Calculated properties

| crystal | system | theory | remark | reaction threshold energy from thermochemistry at 0 K [eV] |
|---|---|---|---|---|
| the gas-phase ion-pair formation e⁻ + Mg(OH)(dmap) → Mg(dmap)⁺ + OH⁻ + e⁻ | dmap: 1-dimethylamino-2-propoxo | B2GP-PLYP-D3(BJ)//ωB97X-D3(BJ) | not checked against measurements | 9.01 |
| the gas-phase ion-pair formation e⁻ + Ti(vinyl)(NMe2)3 → Ti(NMe2)3⁺ + C2H3⁻ + e⁻ | - | r2SCAN-D4//ωB97X-D3(BJ) | not checked against measurements | 8.04 |
| the gas-phase dissociative electron attachment e⁻ + MnEt(CO)4 → Mn(CO)4⁻ + C2H5 | - | B2GP-PLYP-D3(BJ)//ωB97X-D3(BJ) | not checked against measurements | -0.32 |
| gas-phase dissociative ionization e⁻ + SbCl3(SMe2) → SbCl2(SMe2)⁺ + Cl + 2 e⁻ | - | B2GP-PLYP-D3(BJ)//ωB97X-D3(BJ) | not checked against measurements | 9.66 |
| gas-phase dissociative electron attachment e⁻ + ScH(iPr)2 → ScH(iPr) + iPr⁻ | - | B2GP-PLYP-D3(BJ)//ωB97X-D3(BJ) | not checked against measurements | 3.05 |
| the gas-phase dissociative ionization e⁻ + PH2(NiPr2) → PH(NiPr2)⁺ + H + 2 e⁻ | - | CCSD(T)//ωB97X-D3(BJ) | not checked against measurements | 9.36 |
| gas-phase dissociative ionization e⁻ + Ta(NtBu)(NMe2)3 → Ta(NtBu)(NMe2)2 + NMe2⁺ (rearranged) + 2 e⁻ | - | r2SCAN-D4//ωB97X-D3(BJ) | not checked against measurements | 9.74 |
| gas-phase dissociative electron attachment e⁻ + MnCp(CO)2(N2) → Mn(CO)2(N2) + Cp⁻ | - | ωB97M-V//ωB97X-D3(BJ) | not checked against measurements; the double hybrid and the other functionals disagree | 2.47 |
| Se(NiPr₂) + Cl⁻ channel of DEA to gaseous SeCl(NiPr₂) | - | ωB97M-V//ωB97X-D3(BJ) | not checked against measurements | -1.07 |
| the gas-phase dissociative electron attachment e⁻ + CrO2(NEtMe)2 → CrO2(NEtMe)⁻ + NEtMe | - | PBE0-D3(BJ)//ωB97X-D3(BJ) | not checked against measurements; the double hybrid and the other functionals disagree | 0.17 |
| gas-phase dissociative electron attachment e⁻ + Ni(allyl)(hfac) → Ni(allyl) + hfac⁻ | hfac: hexafluoroacetylacetonato | ωB97M-V//ωB97X-D3(BJ) | not checked against measurements | 0.83 |
| the gas-phase dissociative ionization e⁻ + BCl2(NiPr2) → BCl(NiPr2) + Cl⁺ + 2 e⁻ | - | ωB97M-V//ωB97X-D3(BJ) | not checked against measurements | 18.14 |
| the gas-phase dissociative electron attachment e⁻ + SbH(tBu)2 → Sb(tBu)2⁻ + H | - | ωB97M-V//ωB97X-D3(BJ) | not checked against measurements | 1.68 |
| the gas-phase dissociative electron attachment e⁻ + InH(NMe3) → In(NMe3)⁻ (as loosely held pieces) + H | - | PBE0-D3(BJ)//ωB97X-D3(BJ) | not checked against measurements | 2.36 |
| gas-phase dissociative electron attachment e⁻ + YH(NEtMe)2 → YH(NEtMe)⁻ + NEtMe | - | PBE0-D3(BJ)//ωB97X-D3(BJ) | not checked against measurements | 2.90 |
| gas-phase EI fragmentation pathway TaCl₄(OH) + e⁻ → [TaCl₄]⁺ + OH + 2e⁻ | - | CCSD(T)//ωB97X-D3(BJ) | not checked against measurements | 11.52 |
| the gas-phase dissociative ionization e⁻ + SiF3(iPr-amd) → SiF2(iPr-amd)⁺ + F + 2 e⁻ | iPr-amd: N,N'-diisopropylacetamidinato | ωB97M-V//ωB97X-D3(BJ) | not checked against measurements | 11.40 |
| gas-phase dissociative ionization e⁻ + Mn(EtCp)(OH) → Mn(EtCp)⁺ + OH + 2 e⁻ | - | PBE0-D3(BJ)//ωB97X-D3(BJ) | not checked against measurements | 10.58 |
| the gas-phase dissociative electron attachment e⁻ + SeMe(NHtBu) → Se(NHtBu) + CH3⁻ | - | ωB97M-V//ωB97X-D3(BJ) | not checked against measurements | 2.21 |
| the gas-phase ion-pair formation e⁻ + V(NtBu)H3 → VH3⁻ + NtBu⁺ (rearranged) + e⁻ | - | r2SCAN-D4//ωB97X-D3(BJ) | not checked against measurements; the double hybrid and the other functionals disagree | 8.94 |
| gas-phase dissociative ionization e⁻ + VCpF → VF⁺ + Cp + 2 e⁻ | - | CCSD(T)//ωB97X-D3(BJ) | not checked against measurements | 12.23 |
| gas-phase dissociative ionization e⁻ + CoCp(CO)(py) → CoCp(CO)⁺ + pyridine + 2 e⁻ | py: pyridine | r2SCAN-D4//ωB97X-D3(BJ) | not checked against measurements; a ground state's spin is unsure | 8.24 |
| the gas-phase dissociative electron attachment e⁻ + CoCp(C4H6) → CoCp⁻ + 1,3-C4H6 | ligand: butadiene | r2SCAN-D4//ωB97X-D3(BJ) | not checked against measurements; a structure keeps a stray imaginary mode | 2.14 |
| gas-phase dissociative ionization e⁻ + FeCp(CO) → FeCp⁺ + CO + 2 e⁻ | - | CCSD(T)//ωB97X-D3(BJ) | not checked against measurements; some of this molecule's thresholds have a large triples correction | 8.49 |